Calculated properties

GaLa₃O₆ (Cmc2₁); r2SCAN; net magnetic moment 0.00 μB per atom
La₅SrTe₈ (I4̄); r2SCAN+rVV10; net magnetic moment 0.00 μB per atom
Bi₃CeSe₆ (P2₁/m); r2SCAN+rVV10 (remark: the magnetic order is undecided); net magnetic moment 0.00 μB per atom
C₃H₃O₃N₇ (P1̄); r2SCAN+rVV10; net magnetic moment 0.00 μB per atom
Ca₁₅Cu₁₆O₃₂V (Fmm2); r2SCAN+U (remark: the magnetic order is undecided); net magnetic moment 0.03 μB per atom
CoMg (Fd3̄m); r2SCAN; net magnetic moment 0.80 μB per atom
Mo₁₅Se₁₉ (P6₃/m); r2SCAN; net magnetic moment 0.00 μB per atom
Ga₂O₅Sr₂ (Pbca); r2SCAN; net magnetic moment 0.00 μB per atom
O₁₅Rh₅Sr₆ (R32); r2SCAN; net magnetic moment 0.00 μB per atom
Co₂₄Ir₇PdSc₁₆ (C2/m); r2SCAN; net magnetic moment 0.00 μB per atom
orthorhombic perovskite calcium zirconate; r2SCAN+rVV10; net magnetic moment 0.00 μB per atom
Ag₅CdCe₂Te₆ (P1); r2SCAN+rVV10; net magnetic moment 0.21 μB per atom
CaF₄Sb₂Se₂ (I4/mmm); r2SCAN; net magnetic moment 0.00 μB per atom
InGeSe3 (P-31m); r2SCAN+rVV10; net magnetic moment 0.00 μB per atom
srilankite O₆Ti₂Zr; r2SCAN; net magnetic moment 0.00 μB per atom
As₁₆Be₇PtSn₈ (I4̄); r2SCANh; net magnetic moment 0.02 μB per atom